Task: estimate the HSE06 on r2SCAN geometries result for an O atom (bonded to 1 In, 2 Ga and 1 Zn; 3.08 Å from the defect) at interstitial H (charge -1; as H on metal; nearest metals Zn at 1.8 Å, In at 1.9 Å, Ga at 2.6 Å, Zn at 2.7 Å and Ga at 3.4 Å) in low-density amorphous InGaZnO$_4$ (5.53 g/cm³) (remark: such values missed their lab check; a learned potential made the glass; usually not the lowest form at this charge).
Answer: nuclear quadrupole coupling constant C_Q of ¹⁷O 2.41 MHz